Ag2Al2Se3Te in #5 | r²SCAN+rVV10 | Ag root mean square displacement (1D RMSD) at 0 K: 0.055 angstrom | Al root mean square displacement (1D RMSD) at 0 K: 0.054 angstrom | Te root mean square displacement (1D RMSD) at 0 K: 0.042 angstrom | Se root mean square displacement (1D RMSD) at 0 K: 0.046 angstrom
KBa2Os3O12 in R-3m, 189Os Mössbauer spectrum | r2SCAN meta-GGA | Os quadrupole coupling constant: -11.76 mm/s | principal component of the electric field gradient at the osmium site: -16.5 ×10²¹ V/m² | EFG asymmetry parameter η at the Os site: 0.10